DFT results

HSE06 gives Ga<sub>3</sub>Hf<sub>4</sub>Si<sub>5</sub> in Cm, No. 8 a calculated E<sub>g</sub> of 0.00 eV.
HSE06 predicts that BaPdZn2 in R3m has a calculated E<sub>g</sub> of 0.00 eV.
rVV10 gives ordered TiMoSe<sub>2.5</sub>Te<sub>1.5</sub> in P3m1, No. 156 (fixed W<sub>2</sub>Mo<sub>2</sub>Se<sub>5</sub>Te<sub>3</sub> cell) a calculated E<sub>g</sub> of 0.00 eV.
r2SCAN predicts that wurtzite MgTe (-1.5% equibiaxial strain in (0001)) has a calculated E<sub>g</sub> of 3.15 eV. Measurements on unstrained MgTe (β, wurtzite, P63mc) find a band gap of 3.49 eV (direct).
HSE06 gives As<sub>2</sub>LaZn<sub>2</sub> in P-3m1, No. 164 a calculated E<sub>g</sub> of 0.00 eV.
r²SCAN+D3(BJ) gives S<sub>2</sub>Se<sub>2</sub>TeTi in P-1, No. 2 (remark: doubtful: the gap is so narrow that the bands may be crossed or inverted) a calculated E<sub>g</sub> of 0.09 eV.
HSEsol gives Ag<sub>4</sub>AuIn<sub>3</sub> in P-6m2, No. 187 a calculated E<sub>g</sub> of 0.00 eV.
HSE06 gives AgIn<sub>2</sub>La in R3m, No. 160 a calculated E<sub>g</sub> of 0.00 eV.
HISS gives ordered CaSi<sub>1.5</sub>Ge<sub>0.5</sub>O<sub>5</sub> in P-1, No. 2 a calculated E<sub>g</sub> of 7.41 eV.
HSE06 predicts that BaGeZn in P6<sub>3</sub>/mmc, No. 194 has a calculated E<sub>g</sub> of 0.00 eV.
r2SCAN gives SrRuTeO6 in P312 a calculated E<sub>g</sub> of 0.40 eV.
HSE06 gives alpha-SnS in Pnma a calculated E<sub>g</sub> of 1.37 eV. Experiment gives it a band gap of 1.09 eV (orthorhombic, 300 K, direct).
TASK gives HfIr<sub>2</sub>Mg in Fm-3m, No. 225 a calculated E<sub>g</sub> of 0.00 eV.
HSE06 predicts that ScAl4P5 in I-4 has a calculated E<sub>g</sub> of 2.48 eV.
HSE06 predicts that ordered In<sub>0.25</sub>Ga<sub>0.75</sub>P<sub>0.5</sub>As<sub>0.5</sub> in R3m, No. 160 has a calculated E<sub>g</sub> of 0.97 eV.
HSE06 predicts that FeNi4Ge3 in P4/mmm has a calculated E<sub>g</sub> of 0.00 eV.